Calculations on Hf$_2$ZrRuN$_4$ (Pmmm) ((001) in-plane biaxial strain of +1.6%, no out-of-plane cell relaxation) with PBE yield a density of states within about 0.2 eV of the Fermi level of 0.355 states/eV per atom, an energy relative to the unstrained cell of 10.56 meV/atom and a mean in-plane stress, positive in tension of 9.148 GPa. With HSE06@PBE, we obtain for ordered In$_{0.5}$Al$_{0.5}$P (P$\bar{4}$m2) (+2.4% uniaxial deformation along [001], cell otherwise fixed) a computed band gap of 2.2 eV. As measured, In0.5Al0.5P (alloy, F-43m) has a smallest direct gap of 2.61 eV (film, 6e+17 carriers per cm³, p-type cladding layer in laser structure, photoreflectance). Calculations on MgCdGe2O4 (P4mm) with LDA yield a volume of 14 Å³/atom. With PBEsol, we obtain for HfSnO$_4$ (P2$_1$/m) (under biaxial strain of +0.5% in the (010) plane) a lattice constant a of 5.464 Å, a lattice constant b of 3.432 Å, a lattice constant c of 7.566 Å, a density of 8.620 g/cm³, a mean distance to the nearest neighbour of 2.038 Å and a shortest distance from Hf to its first shell of neighbours of 2.011 Å. With PBE, we obtain for V2CoNiSi8 (R3m) (+2% biaxial strain in the (0001) plane, other dimensions held) a mean distance to the nearest neighbour of 2.377 Å, a shortest distance from V to its first shell of neighbours of 2.532 Å and a longest distance from V to its first shell of neighbours of 2.710 Å. With PBE, we obtain for CdSb$_4$ (P2$_1$/c) a lattice constant a of 6.223 Å, a lattice constant b of 6.028 Å, a lattice constant c of 9.052 Å, a density of 5.864 g/cm³, a mean distance to the nearest neighbour of 2.877 Å and a β of the conventional cell of 90.60 °. With GLLB-SC, we obtain for GaB$_2$N$_2$P (P3m1) (pressure: 4 GPa) a mean electron mass of 0.32 m_e. Calculations on AgEuHfWO$_6$ (F$\bar{4}$3m) (at the lattice parameters of NaEuHfWO$_6$) with PBEsol yield a net moment of 0.7 μB/atom.